Calculated properties

At the TASK level, neutral v_N (site 5 of 6) in K2CdN12 in C2/m, monoclinic (45-atom supercell) shows a net spin magnetisation per cell of 1 Bohr magnetons and a maximum local spin moment of 0.325 Bohr magnetons.

At the r2SCAN meta-GGA level, Zn_Si (site 2 of 2) in SiO2 in Ibam, orthorhombic (substitution level 1/12) shows a net spin magnetisation per cell of 2 Bohr magnetons and a maximum local spin moment of 0.419 Bohr magnetons.

According to r2SCAN meta-GGA, Sb substituting for Si in Gd2SiO5 in P21/c (1 in 4) has a net spin magnetisation per cell of 57 Bohr magnetons and a maximum local spin moment of 6.927 Bohr magnetons.

At the r2SCAN meta-GGA level, In_Sn (site 1 of 2) in MgGeSn2O6 in R3, rhombohedral (substitution level 1/8) shows a net spin magnetisation per cell of 0.999 Bohr magnetons and a maximum local spin moment of 0.101 Bohr magnetons.

According to DFT-LDA, Fe_Ga (site 1 of 6) in Ga6TeSe5 in P3m1, trigonal (substitution level 1/18) (remark: doubtful: the moment doesn't fit the electron count, so bands are partly filled on this k-mesh) has a net spin magnetisation per cell of 3.78 Bohr magnetons and a maximum local spin moment of 2.973 Bohr magnetons.

According to r2SCAN meta-GGA, a neutral H interstitial in Cu2MnGeS4 in Pmn21 (32-atom cell) has a net spin magnetisation per cell of 19 Bohr magnetons and a maximum local spin moment of 4.319 Bohr magnetons.

According to mBEEF, neutral Va_O (next to 1 V) in HfV2WO10 in P4, tetragonal (28-atom supercell) has a net spin magnetisation per cell of 1.998 Bohr magnetons and a maximum local spin moment of 0.928 Bohr magnetons.

At the optB88-vdW level, Sb substituting for Te (site 2 of 2) in Cd3Zn3S4Te2 in P3m1 (1 in 8) (remark: doubtful: the moment doesn't fit the electron count, so bands are partly filled on this k-mesh) shows a net spin magnetisation per cell of 0.556 Bohr magnetons and a maximum local spin moment of 0.117 Bohr magnetons.

According to HSE06 hybrid DFT, Cl_O (site 3 of 11) in Magnéli phase Ti6O11 (substitution level 1/22) has a net spin magnetisation per cell of 5 Bohr magnetons and a maximum local spin moment of 0.786 Bohr magnetons.

According to DFT (PBEsol), a neutral Mn vacancy in Rb2MnF5 in P4/mmm (32-atom cell) (remark: doubtful: the moment doesn't fit the electron count, so bands are partly filled on this k-mesh) has a net spin magnetisation per cell of 1.528 Bohr magnetons and a maximum local spin moment of 3.024 Bohr magnetons.

At the MS-B86bl level, neutral v_O in Ba3SnO in Imma, orthorhombic (30-atom supercell) (remark: doubtful: the moment doesn't fit the electron count, so bands are partly filled on this k-mesh) shows a net spin magnetisation per cell of 1.108 Bohr magnetons and a maximum local spin moment of 0.027 Bohr magnetons.

At the r2SCAN meta-GGA level, a neutral N vacancy (site 3 of 8) in GaAl4B3N8 in Cm (32-atom cell) shows a net spin magnetisation per cell of 1 Bohr magnetons and a maximum local spin moment of 0.058 Bohr magnetons.

At the r2SCAN meta-GGA level, Bi substituting for Ca in Ca2Al2O5 in Ima2 (1 in 8) shows a net spin magnetisation per cell of 1 Bohr magnetons and a maximum local spin moment of 0.155 Bohr magnetons.

According to r2SCAN meta-GGA, N_O (6-fold site) in hexagonal Y2O3 in P-3m1, trigonal (substitution level 1/18) has a net spin magnetisation per cell of 1 Bohr magnetons.

At the PBEsol+U level, Br_O (site 1 of 4) in beta-Ba2TiO4 (substitution level 1/16) shows a net spin magnetisation per cell of 1 Bohr magnetons and a maximum local spin moment of 0.758 Bohr magnetons.

According to DFT (PBEsol), Ti substituting for Bi in Bi4Ge3O12 in I-43d (1 in 8) has a net spin magnetisation per cell of 1 Bohr magnetons and a maximum local spin moment of 0.631 Bohr magnetons.

According to DFT (PBEsol), P_O (site 2 of 4) in CaTiGe2O7 in C2, monoclinic (substitution level 1/21) has a net spin magnetisation per cell of 1 Bohr magnetons and a maximum local spin moment of 0.346 Bohr magnetons.

According to DFT (PBEsol), neutral C_I in Ba2CN2I2 in C2/m, monoclinic (28-atom supercell) has a net spin magnetisation per cell of 3 Bohr magnetons and a maximum local spin moment of 2.302 Bohr magnetons.

At the r2SCAN meta-GGA level, C substituting for N (site 1 of 7) in Ga2Al5N7 in R3m (4.76% C) (remark: doubtful) shows a net spin magnetisation per cell of 1 Bohr magnetons and a maximum local spin moment of 0.292 Bohr magnetons.

At the HSE06 hybrid DFT level, Fe_Ni in CoNi2Cu3Al6 in Cmmm, orthorhombic (substitution level 1/4) (remark: doubtful) shows a net spin magnetisation per cell of 4.268 Bohr magnetons and a maximum local spin moment of 1.965 Bohr magnetons.

According to mBEEF, Si_As in Ba4AsSe2Cl in P2/m, monoclinic (substitution level 1/4) has a net spin magnetisation per cell of 1 Bohr magnetons and a maximum local spin moment of 0.200 Bohr magnetons.

At the DFT (PBEsol) level, P_O (site 2 of 2) in trirutile MgTa2O6 (substitution level 1/24) shows a net spin magnetisation per cell of 1 Bohr magnetons and a maximum local spin moment of 0.432 Bohr magnetons.

According to r2SCAN+rVV10, P_S (next to 3 In and 1 Mg) in MgMnIn4S8 in R3m, rhombohedral (substitution level 1/16) (remark: not the ground state) has a net spin magnetisation per cell of 9 Bohr magnetons and a maximum local spin moment of 4.323 Bohr magnetons.

At the DFT (PBEsol) level, neutral v_In (site 1 of 2) in InGaN2 in Cc, monoclinic (32-atom supercell) shows a net spin magnetisation per cell of 2.992 Bohr magnetons and a maximum local spin moment of 0.512 Bohr magnetons.